Calculations on Al incorporated on the Zr sublattice neighboring Cl incorporated on the O sublattice (Al_Zr–Cl_O) in m-zirconia (+1 charge state, spin-1/2, at the O site with 3 Zr neighbors at an average distance of 2.09 Å, near-C1 symmetry) with HSE06 hybrid DFT (remark: this charge is never the stable one) yield a net spin on all the Al atoms of 0.00 electrons, a net spin on all the Cl atoms of 0.05 electrons, a net spin on all the O atoms of 0.98 electrons and a net spin on all the Zr atoms of -0.03 electrons. Calculations on Na incorporated on the Al sublattice (Na_Al) in aluminum nitride (Q = -1, S = 1/2, point group ~Cs) with r2SCAN on HSE06 geometries yield a net spin on all the Al atoms of -0.01 electrons, a net spin on all the N atoms of 0.98 electrons and a net spin on all the Na atoms of 0.03 electrons.